Calculated properties

| Formula | Space group | Theory | Result |
|---|---|---|---|
| barium palladium tin germanide BaPdSn2Ge | I4mm, tetragonal | r²SCAN | Fermi-level DOS projected onto Ba 5d orbitals (per eV per Ba atom) 0.23; Fermi-level DOS projected onto Pd 4d orbitals (per eV per Pd atom) 0.17; Fermi-level DOS projected onto Sn 5s orbitals (per eV per Sn atom) 0.055; Fermi-level DOS projected onto Sn 5p orbitals (per eV per Sn atom) 0.31; Fermi-level DOS projected onto Ge 4s orbitals (per eV per Ge atom) 0.029; Fermi-level DOS projected onto Ge 4p orbitals (per eV per Ge atom) 0.36 |
| copper vanadium selenide Cu2VSe4 | P-42m, tetragonal | r²SCAN+rVV10 | Fermi-level DOS projected onto Cu 3d orbitals (per eV per Cu atom) 0.64; Fermi-level DOS projected onto V 3d orbitals (per eV per V atom) 0.35; Fermi-level DOS projected onto Se 4p orbitals (per eV per Se atom) 0.90 |
| V4Fe intermetallic | C2/m, monoclinic | r²SCAN | Fermi-level DOS projected onto V 3d orbitals (per eV per V atom) 0.81; Fermi-level DOS projected onto Fe 3d orbitals (per eV per Fe atom) 0.39 |
| CaSn intermetallic | I4/mmm, tetragonal | r²SCAN | Fermi-level DOS projected onto Ca 3d orbitals (per eV per Ca atom) 0.22; Fermi-level DOS projected onto Sn 5s orbitals (per eV per Sn atom) 0.042; Fermi-level DOS projected onto Sn 5p orbitals (per eV per Sn atom) 0.39 |
| La6Sb2AsSe3 | C2/m, monoclinic | r²SCAN+rVV10 | Fermi-level DOS projected onto La 5d orbitals (per eV per La atom) 0.59; Fermi-level DOS projected onto La 4f orbitals (per eV per La atom) 0.11; Fermi-level DOS projected onto Sb 5s orbitals (per eV per Sb atom) 0.002; Fermi-level DOS projected onto Sb 5p orbitals (per eV per Sb atom) 0.092; Fermi-level DOS projected onto As 4s orbitals (per eV per As atom) 0.001; Fermi-level DOS projected onto As 4p orbitals (per eV per As atom) 0.061 |
| lithium platinum hydride Li2PtH2 | Immm, orthorhombic | r²SCAN | Fermi-level DOS projected onto Pt 5d orbitals (per eV per Pt atom) 0.11; Fermi-level DOS projected onto H 1s orbitals (per eV per H atom) 0.010 |
| MnAu6In | P4/mmm | r²SCAN | Fermi-level DOS projected onto Mn 3d orbitals (per eV per Mn atom) 0.32; Fermi-level DOS projected onto Au 5d orbitals (per eV per Au atom) 0.10; Fermi-level DOS projected onto In 5s orbitals (per eV per In atom) 0.12; Fermi-level DOS projected onto In 5p orbitals (per eV per In atom) 0.54 |
| LaCoAl4 | Pmma | r²SCAN | Fermi-level DOS projected onto La 5d orbitals (per eV per La atom) 0.42; Fermi-level DOS projected onto La 4f orbitals (per eV per La atom) 0.039; Fermi-level DOS projected onto Co 3d orbitals (per eV per Co atom) 0.30; Fermi-level DOS projected onto Al 3p orbitals (per eV per Al atom) 0.080 |